Calculations on Ge on C's site in 3C-SiC (space group F-43m) (charge +2, 2 unpaired electrons, no free-carrier scattering) with r²SCAN + T-matrix and Boltzmann transport (remark: this method missed its lab check on dopants that give free carriers; the defect's scattering is probably a little low; leaves out scattering by the defect's spin or reorientation; may not be converged in the phonon mesh; rough, as its electronic state depends on the k-points) yield a defect concentration at which κ_latt(300 K) is 10% below its defect-free value of 1.7e+18 cm⁻³ and a defect concentration at which κ_latt(300 K) is 50% below its defect-free value of 4.4e+19 cm⁻³.